First-principles data

r2SCAN + spin-orbit coupling predicts that LiYbBi in Pnma (remark: The undoped crystal's own electrons and holes change the coefficient by 10 μV/K or more up to 10²¹ per cm³ at 300 K, up to 10²¹ at 600 K and up to 10²¹ at 900 K, and the second set's often at heavier doping and lower temperature too. Those values, of which some even have their sign reversed, hang on the overlap, and on giving electrons and holes the same relaxation time. r2SCAN can close a real gap; The holes are so heavy that they may hop rather than move in bands, which the calculation assumes) has an intrinsic carrier conc. (T = 300 K) of 6e+20 cm⁻³, an intrinsic carrier conc. (T = 600 K) of 1.3e+21 cm⁻³ and an intrinsic carrier conc. (T = 900 K) of 2.1e+21 cm⁻³.

r2SCAN + spin-orbit coupling predicts that Ag$_{2}$La$_{2}$O$_{2}$SeS in #99 has an undoped electrical conductivity over relaxation time at 900 K of 0.00017 ×10¹⁸ per Ω m s.

r2SCAN predicts that BeZnS$_{2}$ in #160 (remark: signs depend on the cell's orientation) has a nonlinear optical coefficient d$_{33}$ of 7.56 pm/V, a nonlinear optical coefficient d$_{22}$ of -3.85 pm/V and a nonlinear optical coefficient d$_{31}$ of -2.32 pm/V.

r2SCAN + spin-orbit coupling gives p-type transport in silicon dioxide in #122 an absolute Seebeck coefficient S(T = 300 K) at doping level N = 1e+18 cm⁻³ of 736 μV K⁻¹, an absolute Seebeck coefficient S(T = 300 K) at doping level N = 1e+19 cm⁻³ of 538 μV K⁻¹, an absolute Seebeck coefficient S(T = 300 K) at doping level N = 1e+20 cm⁻³ of 342 μV K⁻¹ and an absolute Seebeck coefficient S(T = 300 K) at doping level N = 1e+21 cm⁻³ of 166 μV K⁻¹.